formula; symmetry; case; method; CBM depth below vacuum [eV]; measured
anatase TiO2 (101); I4_1/amd; t_film = 10.5 Å; hybrid DFT (HSE06); 4.39; TiO2 (anatase, I41/amd): electron affinity = 3.9 eV
Tl2HgGeTe4 (100); I-42m; t_film = 4.2 Å; DFT (r2SCAN); 4.43; -